an isolated pair of neutral Hf and W atoms, lowest electronic state found, spin-unrestricted
functional: scalar-relativistic r2SCAN
excess of α over β electrons at an interatomic distance of 1 Å: 0.00
excess of α over β electrons at an interatomic distance of 1.1 Å: 0.00
excess of α over β electrons at an interatomic distance of 1.2 Å: 0.00
excess of α over β electrons at an interatomic distance of 1.3 Å: 0.00
excess of α over β electrons at an interatomic distance of 1.4 Å: 0.00
excess of α over β electrons at an interatomic distance of 1.5 Å: 0.00

amorphous InGaZnO4 of low density (5.53 g/cm³), O atom (bonded to 1 In and 2 Ga; 2.86 Å from the defect) at an O vacancy holding one H (charge -1; as H on metal; the missing O was bonded to 1 Ga and 2 Zn; nearest metals Ga at 1.8 Å, Zn at 2.1 Å, Zn at 2.6 Å, In at 2.9 Å and Ga at 3.1 Å)
functional: DFT-r2SCAN
remark: such values missed their lab check; a learned potential made the glass; the structure isn't a minimum in HSE06; it may ionize in a larger cell; metals trap two of the electrons, and in HSE06 such forms are almost never as stable as charge +1; includes a lasting rearrangement of the glass
¹⁷O quadrupole coupling C_Q (eQV_zz/h): 5.26 MHz
EFG asymmetry parameter η: 0.27

O vacancy with 2 N in place of 2 O beside it near the interface of amorphous Al$_2$O$_3$ on amorphous InGaZnO$_4$, 2.0 angstroms inside the Al$_2$O$_3$ (amorphous) from interface 1
functional: DFT-r2SCAN
remark: one site in one model; a lower structure may be missing; includes a wider rearrangement of the stack; not checked against measurements
ΔE$_{pass}$ vs. gas-phase N$_2$ and O$_2$ molecules, negative if exothermic, E$_F$ at the mid-gap of a-InGaZnO$_4$: 8.16 eV

gaseous N2F2, name: difluorodiazene
functional: ωB97X-D3(BJ)
N-F bond distance: 1.372 angstrom
separation between the nitrogen atoms: 1.211 angstrom

SiOCH, modeled as methylated amorphous SiO$_2$ with 2.8 Si-CH$_3$ and 1.4 OH per nm², reaction O-[C4H12NSi]* + Ru(EtCp)2 → O-Ru(EtCp)* + [C4H12NSi]EtCp (Ru(EtCp)2 = bis(ethylcyclopentadienyl)ruthenium) at a full inhibitor layer of bis(dimethylamino)dimethylsilane (bound by SiMe2(NMe2)2 + H* → SiC4H12N* + C2H7N; 0.7 per nm²), 1.45 nm² supercell, gas pressure 10 Pa
functional: transition-state theory on HSE06-D3(BJ)//r2SCAN+rVV10
remark: not checked against measurements; a higher saddle may lie on the way; from a constrained structure, not a true saddle; one patch of a glass that a learned potential made; the slab may have a lower form; with estimated vibrations
common logarithm of the forward reaction rate coefficient (per second, from the adsorbed state) at 250 °C: -26.6

first intermediate in the aqueous cleavage of the Si-O bond of SiH(OSiH3)2-OSiH3 (a cluster model of hydrogen silsesquioxane) by acid hydrolysis with H3O⁺, 3 further explicit waters, etchant at 1 mol/L, associative path; at this point: adduct
functional: ωB97M-V/SMD//B3LYP-D4
Wiberg bond index (WBI) for the Si-O bond to the departing group: 0.73
IAO net charge q(Si) of the central atom: 1.64 e
charge of the departing O atom in the intrinsic atomic orbital basis: -1.01 e

(10$\bar{1}$0)-oriented AlN whose outermost Al atoms each carry one NH$_2$ and whose outermost N atoms each carry one H, Al atom (in CH5AlN; bonded to N and C, and to 2 N of the surface) of the adsorbed product of the step N-AlMe2* + NH3 → N-AlMe(NH2)* + CH4 (earlier: AlMe3 monomer binds at N-H and loses Me as CH4), areal coverage of 1.08 per square nanometer
functional: HSE06 ΔSCF on r2SCAN+rVV10 geometries
remark: its lab check passed, but had no case like this; its calibration, in a metal, may not carry over; the product may have lower forms
Al 2p3/2 XPS peak position on a binding-energy scale zeroed at the adsorbate-free surface's vacuum level and calibrated with one measured line: 77.27 eV

gaseous Mo(O2CH)3⁺, triplet, cation of: tris(formato)molybdenum
functional: ωB97X-D3(BJ)
zero-point energy correction: 1.995 eV

In-doped polar orthorhombic ZrO$_2$ (Pca2₁) with In on 12.5% of cation sites and charge-compensating vacancies on 3.12% of O sites, fully relaxed, single Zr$_{28}$In$_4$O$_{62}$ SQS
functional: DFT-PBEsol
remark: not checked against measurements
mean high-frequency relative permittivity: 5.39

antipolar o-HfO$_2$ (Pbca), lattice-matched to the polar phase's (101) plane under 0% biaxial strain, in its own preferred orientation by energy
functional: r2SCAN+rVV10
remark: not checked against measurements
shortest axis of the pseudocubic unit cell: 5.019 angstrom
intermediate pseudocubic lattice parameter: 5.044 angstrom
longest pseudocubic lattice parameter: 5.214 angstrom

AlN (wurtzite), Ca content 16.7% and Hf content 16.7% of cation sites, (0001) film, ε$_{xx}$ = ε$_{yy}$ = 0%, single SQS cell (Al$_{32}$Ca$_8$Hf$_8$N$_{48}$)
functional: DFT-PBEsol
remark: the same calculation in r2SCAN+rVV10 missed its lab check
electromechanical coupling factor kt²: 12.5 %

Gd-doped polar orthorhombic Hf$_{0.5}$Zr$_{0.5}$O$_2$ (Pca2₁) with Gd on 6.25% of cation sites and charge-compensating vacancies on 1.56% of O sites, stress-free, one SQS (Hf$_{15}$Zr$_{15}$Gd$_2$O$_{63}$), homogeneous switching, polar layers become spacers and spacers become polar
functional: DFT-r2SCAN
remark: the same calculation in r2SCAN+rVV10 missed its lab check; real films switch at far lower fields
ideal coercive field from the steepest point of the switching energy profile, forward: 10.7 MV/cm
theoretical intrinsic coercivity from the steepest slope of the polarization-reversal path, backward: 7.7 MV/cm